First-principles data

formula & space group & theory & remark & magnetic moment per atom [μB/atom] \\
\hline
RhBe₁₆Sn₇Ge₈As₃₂ & No. 81 & r2SCAN meta-GGA & the magnetic order is undecided & 0.01 \\
Bi2AsTe & R-3m & r²SCAN+rVV10 & - & 0.00 \\
AlSiPo & No. 166 & r2SCAN meta-GGA & - & 0.00 \\
Tm₂InTe & No. 63 & r2SCAN meta-GGA & 4f moments left out & 0.00 \\
SrMg₂Ga₂N₄ & No. 83 & HSE06 hybrid DFT & - & 0.00 \\
Ba24Zr5WO36 & P-3 & r2SCAN meta-GGA & the magnetic order is undecided & 0.03 \\
Sr16PbY7Bi8O48 & P-1 & r²SCANh & the magnetic order is undecided & 0.01 \\
CaY₃Ir₈ & No. 160 & r2SCAN meta-GGA & - & 0.00 \\
Mn₁₄FeGa & No. 65 & r2SCAN meta-GGA & - & 0.49 \\
Sc₂PtSi₃ & No. 11 & r2SCAN meta-GGA & - & 0.00 \\
HgZn₂Te₃ & No. 44 & HSE06+D3 & - & 0.00 \\
LuYO₃ & No. 156 & r2SCAN meta-GGA & - & 0.00 \\
AuOCl & R-3 & r²SCAN+rVV10 & - & 0.00 \\
K₂Na₂OBr₂ & No. 139 & r²SCAN+rVV10 & - & 0.00 \\
Ag(C₄H₆N₂S)(NO₃) & No. 4 & r²SCAN+rVV10 & - & 0.00 \\
Cr₃Ni₁₂Zn & No. 123 & DFT (PBEsol) & the magnetic order is undecided & 0.29 \\
Cu₂HgSnSe₃S & No. 8 & r2SCAN meta-GGA & - & 0.00 \\
Nd₂CuTe₄ & No. 4 & r2SCAN meta-GGA & 4f moments left out & 0.00 \\
Hg₁₅Cd₁₆OsO₁₆Se₁₆ & No. 1 & r2SCAN meta-GGA & the magnetic order is undecided & 0.01 \\
WS₇F₄₈ & No. 229 & r²SCAN+rVV10 & - & 0.00 \\
TiRhCu₂ & No. 99 & r²SCAN+rVV10 & - & 0.00 \\
SrNi₂Pt₃ & No. 191 & r2SCAN meta-GGA & - & 0.00 \\
TaPt₄ & No. 87 & r²SCAN+rVV10 & - & 0.00 \\
Sc₂CuSb₄ & No. 115 & r2SCAN meta-GGA & - & 0.00 \\